r2SCAN gives the Cl_O defect in a-In-Ga-O (In/Ga = 3/1) (Fermi energy set to the CBM, with respect to ½Cl2 and ½O2) (remark: a learned potential made the glass; not checked against measurements; some sites trap no further electrons) a SD of E_form over sites (charge state +1) of 0.29 eV.
HSE06 (relaxed in HSE06) predicts that interstitial oxygen in amorphous InGaZnO4 quenched at 3 K/ps (E_F at the CBM, referenced to ½O2) (remark: a learned potential made the glass; not checked against measurements, and a related check on crystals missed) has a SD of E_form over sites (charge state -1) of 0.20 eV and a SD of E_form over sites (charge state -2) of 0.33 eV.
HSE06 (relaxed in HSE06) predicts that the fluorine-on-oxygen substitutional defect in amorphous indium-gallium-zinc oxide (In:Ga:Zn molar ratio of 1:3:6) (Fermi energy set to the CBM, with respect to ½F2 and ½O2) (remark: a learned potential made the glass; not checked against measurements) has a SD of E_form over sites (charge state +1) of 0.29 eV.
HISS gives interstitial H in amorphous In-Mg-Zn oxide (In:Mg:Zn = 3:1:2) (Fermi level at the conduction band minimum, against ½H2) (remark: a learned potential made the glass; not checked against measurements) a SD of E_form over sites (charge state +1) of 0.29 eV and a standard deviation of E_form across sites for q = -1 (only the hydride included at q = -1) of 0.33 eV.
HSE06 (relaxed in HSE06) gives a-Sn-Zn-O (Sn:Zn = 2:1) containing an H_i defect (E_F at the CBM, referenced to ½H2) (remark: a learned potential made the glass; not checked against measurements) a standard deviation of E_form across sites for q = -1 (only the hydride included at q = -1) of 0.30 eV.
HSE06 predicts that H_O in a-InSiO (In:Si = 14:1) (Fermi energy set to the CBM, with respect to ½O2 and ½H2) (remark: a learned potential made the glass; not checked against measurements; some of its traps are shallow in r2SCAN, and may ionise in a larger cell; at some sites another trap is over 1 eV lower) has a SD of E_form over sites (charge state -1) of 1.07 eV.
r2SCAN gives H_O in a-InTiO (In:Ti = 5:1) (Fermi energy set to the CBM, with respect to ½O2 and ½H2) (remark: a learned potential made the glass; not checked against measurements; single trapped electrons weren't searched, and may be lower in hybrids) a SD of E_form over sites (charge state +1) of 0.29 eV.
DD-PBE0 predicts that interstitial H in amorphous In-Ge oxide (In:Ge = 5:1) (Fermi level at the conduction band minimum, against ½H2) (remark: a learned potential made the glass; not checked against measurements) has a SD of E_form over sites (charge state +1) of 0.30 eV and a standard deviation of E_form across sites for q = -1 (only the hydride included at q = -1) of 0.25 eV.
r2SCAN predicts that a-In-Si-O (In:Si = 5:1) containing an H_i defect (E_F at the CBM, referenced to ½H2) (remark: a learned potential made the glass; not checked against measurements) has a SD of E_form over sites (charge state +1) of 0.25 eV and a standard deviation of E_form across sites for q = -1 (only the hydride included at q = -1) of 0.23 eV.
HISS gives V_O in amorphous In-La-O (In:La = 5:1 at. ratio) (E_F at the CBM, referenced to ½O2) (remark: a learned potential made the glass; not checked against measurements) a SD of E_form over sites (charge state +2) of 0.56 eV.
HSE06 (relaxed in HSE06) gives an O vacancy in amorphous Ga-Sn-Zn oxide (Ga:Sn:Zn = 1:2:4) (Fermi level at the conduction band minimum, against ½O2) (remark: a learned potential made the glass; not checked against measurements; some of its traps are shallow in r2SCAN, and may ionise in a larger cell) a SD of E_form over sites (charge state 0) of 0.64 eV.
HISS gives the F_O defect in a-Ga-Zn-O (Ga/Zn = 5/1) (Fermi energy set to the CBM, with respect to ½F2 and ½O2) (remark: a learned potential made the glass; not checked against measurements) a SD of E_form over sites (charge state +1) of 0.41 eV and a SD of E_form over sites (charge state -1) of 0.42 eV.